Simulation summary

formula, case, functional, remark, result
bare Cu(111), "reaction Ru(chd)(CO)3 → Ru(CO)3* + chd* (Ru(chd)(CO)3 = tricarbonyl(1,3-cyclohexadiene)ruthenium) at a full inhibitor layer of acetylacetone (enol) (bound by Hacac → C5H7O2* + ½ H2; 2.7 per nm²), 1.48 nm² cell", optB88-vdW//r2SCAN+rVV10, "not checked against measurements; the inhibitors move aside, over an unknown barrier", reaction energy from the separated reactants to the adsorbed products -0.68 eV
amorphous HfO2 with 6.7 OH per nm², "reaction O-H* + CoCp(CO)2 → O-Co(CO)2* + CpH (CoCp(CO)2 = dicarbonyl(cyclopentadienyl)cobalt), 1.19 nm² cell", HSE06-D3(BJ)//r2SCAN+rVV10, not checked against measurements; one patch of a glass that a learned potential made; other bonds change too, reaction energy from the separated reactants to the adsorbed products 0.51 eV; reaction energy between isolated reactants and isolated products 0.54 eV; gaseous product desorption energy 0.03 eV
"AlN(0001), with NH2 on three in four of the top Al atoms and NH3 on the rest, carrying the product of Ru(PhEt)(Et-chd) → Ru(PhEt)* + Et-chd", "reaction Ru(PhEt)* + H2 → Ru(H2)* + PhEt (with the co-reactant's H-H bond parted), 1.00 nm² surface unit cell", HSE06-D3(BJ)//r2SCAN+rVV10, not checked against measurements; the polar slab has an unscreened field; the precursor's own reaction is doubtful, reaction energy between isolated reactants and isolated products 0.62 eV
(0001) facet of hexagonal La2O3 bearing 10.0 hydroxyl (OH) groups per square nanometer, "reaction [C6H6N]* + MoCl5 → Cl* + [C6H6N]MoCl4 at a full inhibitor layer of aniline (bound by aniline + OH* → C6H6N* + H2O; 3.3 per nm²), less one molecule per cell,, 1.20 nm² surface unit cell", rev-vdW-DF2//r2SCAN+rVV10, "not checked against measurements; in the adsorbed product the ligand only bridges to the surface; the slab has a lower form; the surface has many forms, and lower ones may exist", reaction energy from the separated reactants to the adsorbed products -1.73 eV
amorphous SiO2 film surface with an areal OH density of 4.1/nm², "reaction [C2H3O2]* + RuCpEt(CO)2 → [C2H3O2]Ru(C5H5)Et(CO)* + CO (RuCpEt(CO)2 = dicarbonyl(cyclopentadienyl)(ethyl)ruthenium) at a full inhibitor layer of acetic acid (bound by AcOH + OH* → C2H3O2* + H2O; 3.4 per nm²), 1.45 nm² surface unit cell", rev-vdW-DF2//r2SCAN+rVV10, not checked against measurements; one patch of a glass that a learned potential made; the slab has a lower form, reaction energy from the separated reactants to the adsorbed products 1.14 eV; reaction energy between isolated reactants and isolated products 1.33 eV
amorphous Si3N4 with 4.3 NH2 and 4.3 NH per nm², "reaction Ir(MeCp)(chd) → Ir(MeCp)* + chd (Ir(MeCp)(chd) = (1,3-cyclohexadiene)(methylcyclopentadienyl)iridium), 1.16 nm² cell", optB88-vdW//r2SCAN+rVV10, not checked against measurements; its edge-sharing tetrahedra may be unusually reactive; one patch of a glass that a learned potential made; the slab has a lower form, reaction energy from the separated reactants to the adsorbed products 1.31 eV; reaction energy between isolated reactants and isolated products 1.79 eV; gaseous product desorption energy 0.48 eV
clean (111) facet of Pt, "reaction HfCl4 → HfCl3* + Cl* at a full inhibitor layer of pyridine (bound by pyridine → C5H4N* + ½ H2; 4.2 per nm²), less one molecule per cell,, 1.67 nm² surface unit cell", rev-vdW-DF2//r2SCAN+rVV10, "not checked against measurements; the inhibitors move aside, over an unknown barrier", reaction energy from the separated reactants to the adsorbed products -1.02 eV
clean (0001) facet of Ru, "reaction CCTBA → C12H9Co2O6* + H* (by C-H scission; CCTBA = dicobalt hexacarbonyl tert-butylacetylene) at a full inhibitor layer of aniline (bound by aniline → C6H6N* + ½ H2; 1.9 per nm²), 1.57 nm² surface unit cell", r2SCAN+rVV10, "not checked against measurements; other bonds change too; the inhibitors move aside, over an unknown barrier", reaction energy from the separated reactants to the adsorbed products -4.86 eV
"model native oxide of Mo: a-MoO3, 4.1 OH nm⁻²", "reaction O-[C4H12NSi]* + HfCl4 → O-HfCl3* + [C4H12NSi]Cl at a full inhibitor layer of bis(dimethylamino)dimethylsilane (bound by SiMe2(NMe2)2 + H* → SiC4H12N* + C2H7N; 2.0 per nm²), less one molecule per cell,, 1.46 nm² surface unit cell", optB88-vdW//r2SCAN+rVV10, "not checked against measurements; a surface atom is drawn up, over an unknown barrier; one patch of a glass that a learned potential made; the reference layer relaxed to a lower form", reaction energy from the separated reactants to the adsorbed products -0.89 eV; reaction energy between isolated reactants and isolated products -0.15 eV
clean (110) facet of Mo, "reaction [O]* + MoO2Cl2 → Cl* + [O]MoO2Cl* at a full inhibitor layer of pivalic acid (bound by tBuCOOH → C5H9O* + O* + ½ H2; 2.6 per nm²), 1.54 nm² surface unit cell", r2SCAN+rVV10, not checked against measurements; what leaves is a radical, reaction energy between isolated reactants and isolated products 3.02 eV
pristine TiN(100), "reaction C2H5S* + H2 → EtSH + H* at a full inhibitor layer of ethanethiol (bound by EtSH → C2H5S* + ½ H2; 5.0 per nm²), 1.78 nm² surface unit cell", optB88-vdW//r2SCAN+rVV10, r2SCAN+rVV10 missed its lab check on layers' densities and losses, reaction energy between isolated reactants and isolated products 1.71 eV
native-oxide model for ruthenium consisting of a disordered RuO2 layer on Ru(0001) with 3.8 OH per square nanometre, "reaction C2H3O2* + H2O → AcOH + OH* at a full inhibitor layer of acetic acid (bound by AcOH + OH* → C2H3O2* + H2O; 3.8 per nm²), 1.57 nm² surface unit cell", r2SCAN+rVV10, this method missed its lab check on layers' densities and losses; a structure isn't fully relaxed; its electronic state is in doubt; one patch of a glass that a learned potential made; other bonds change too, reaction energy from the separated reactants to the adsorbed products -0.15 eV; gaseous product desorption energy 1.11 eV
amorphous InGaZnO4 film surface with an areal OH density of 6.9/nm², "reaction Ru(dmbd)(CO)3 → Ru(dmbd)(CO)2* + CO (Ru(dmbd)(CO)3 = tricarbonyl(2,3-dimethylbutadiene)ruthenium), 1.16 nm² surface unit cell", rev-vdW-DF2//r2SCAN+rVV10, not checked against measurements; one patch of a glass that a learned potential made; the slab has a lower form, reaction energy from the separated reactants to the adsorbed products 0.26 eV; reaction energy between isolated reactants and isolated products 0.53 eV; gaseous product desorption energy 0.27 eV
"hydroxylated monoclinic ZrO2(-111), with 4.5 bridging OH per nm²", "reaction MoCl5 → MoCl4* + Cl* at a full inhibitor layer of ethanol (bound by EtOH + OH* → C2H5O* + H2O; 4.5 per nm²), less one molecule per cell,, 1.33 nm² cell", HSE06-D3(BJ)//r2SCAN+rVV10, not checked against measurements; in the adsorbed product the ligand only bridges to the surface; other bonds change too, reaction energy from the separated reactants to the adsorbed products -3.23 eV
clean (0001) facet of Co, "reaction HfCp2Me2 → Hf(C5H5)2Me* + Me* (HfCp2Me2 = bis(cyclopentadienyl)dimethylhafnium), 0.84 nm² surface unit cell", optB88-vdW//r2SCAN+rVV10, not checked against measurements, "E(adsorbed products) − E(separated reactants), with the surface annealed -1.52 eV"
"amorphous WO3 with 4.1 OH per nm² (a model of tungsten's native oxide), carrying the product of O-H* + MoCp2H2 → O-MoH2(C5H5)* + CpH", "reaction MoH2(C5H5)* + H2 → MoH3* + CpH, 1.46 nm² surface unit cell", rev-vdW-DF2//r2SCAN+rVV10, not checked against measurements; one patch of a glass that a learned potential made, reaction energy between isolated reactants and isolated products 1.62 eV
clean (110) facet of W, "reaction [C5H7O2]* + Hf(MeCp)2Me2 → Me* + [C5H7O2]Hf(MeCp)2Me* (Hf(MeCp)2Me2 = dimethylbis(methylcyclopentadienyl)hafnium) at a full inhibitor layer of acetylacetone (enol) (bound by Hacac → C5H7O2* + ½ H2; 2.7 per nm²), 1.48 nm² surface unit cell", r2SCAN+rVV10, not checked against measurements, reaction energy from the separated reactants to the adsorbed products 0.30 eV
GaN(0001) with 3/4 ML OH and 1/4 ML H2O on the top-layer Ga atoms, "reaction O-H* + Ru(EtCp)2 → O-Ru(EtCp)* + EtCpH (Ru(EtCp)2 = bis(ethylcyclopentadienyl)ruthenium), 1.05 nm² surface unit cell", optB88-vdW//r2SCAN+rVV10, not checked against measurements; the polar slab has an unscreened field; the slab has a lower form, reaction energy from the separated reactants to the adsorbed products 0.55 eV; reaction energy between isolated reactants and isolated products 0.58 eV
"Si0.5Ge0.5(100)-(2×1), with one H on each dimer atom", "reaction Ge-H* + PH2(tBu) → Ge-PH2* + isobutane (PH2(tBu) = (tert-butyl)phosphine), 1.22 nm² cell", r2SCAN+rVV10, not checked against measurements; one random arrangement of the alloy, reaction energy from the separated reactants to the adsorbed products -1.00 eV; reaction energy between isolated reactants and isolated products -0.81 eV; gaseous product desorption energy 0.19 eV
"NiSi(010) without adsorbates, in the Pnma convention that takes b as the shortest axis", "reaction RuCp2 → C10H9Ru* + H* (by C-H scission; RuCp2 = bis(cyclopentadienyl)ruthenium), 1.13 nm² surface unit cell", RPBE//r2SCAN+rVV10, not checked against measurements; the slab has a lower form, reaction energy from the separated reactants to the adsorbed products 0.76 eV
"Cu2O(100) with a bridging OH density of 5.6 nm⁻², as a model of the native oxide on Cu", "reaction C2H5O* + H2O → EtOH + OH* at a full inhibitor layer of ethanol (bound by EtOH + OH* → C2H5O* + H2O; 5.6 per nm²), 1.43 nm² surface unit cell", r2SCAN+rVV10, this method missed its lab check on layers' densities and losses; the gaseous product is hardly bound there, reaction energy from the separated reactants to the adsorbed products 0.26 eV
clean (111) facet of Rh, "reaction MoO2Cl2 → MoOCl2* + O* at a full inhibitor layer of butanethiol (bound by BuSH → C4H9S* + ½ H2; 7.0 per nm²), less one molecule per cell,, 0.99 nm² surface unit cell", r2SCAN+rVV10, not checked against measurements; r2SCAN+rVV10's magnetism here may be an artefact; the reference layer relaxed to a lower form, reaction energy from the separated reactants to the adsorbed products 0.54 eV
hydroxylated rutile SnO2(110) with terminal and bridging OH at 4.7 and 4.7 per nm² respectively, "reaction O-H* + MoO2Cl2 → O-MoO2Cl* + HCl at a full inhibitor layer of (dimethylamino)trimethylsilane (bound by SiMe3(NMe2) + H* → SiC3H9* + C2H7N; 2.3 per nm²), 1.29 nm² surface unit cell", optB88-vdW//r2SCAN+rVV10, not checked against measurements; sensitive to the slab's thickness, reaction energy between isolated reactants and isolated products 1.00 eV